Calculated properties

Calculations on P substituting for S (site 4 of 4) in Zr2CoS4 (Cm) (5% P) with HSEsol yield a total magnetic moment per cell of 6.049 Bohr magnetons and a largest local spin magnetic moment μ_spin of 1.874 Bohr magnetons.